Compound  Space group  Method  Modulus of elasticity in shear [GPa]  Elastic modulus [GPa]
Zn2SnSiN4  Pna2_1  r2SCAN+rVV10  89  229
BaGeC  Cmcm  r²SCAN  34  84
TlNi15AlSi7O32  Cm  r2SCAN+U  97  253
TaNiP  Pnma  r²SCAN  105  276
TaWMoRe  F-43m  r²SCAN  138  357
Lu2Hf3ZrC3N3  Pmma  r²SCAN  184  434
Li4MgSi2  R-3m  r2SCAN+rVV10  27  68
Y5In4  Pnma  r²SCAN  30  76
Li4MgPd4Cu  Cmmm  PBEsol  31  79
Mo3Re2C  P4132  r²SCAN  47  136
NaV2O5  P2_1/m  PBEsol  23  57
L21 Co2VAl  -  r²SCAN  122  306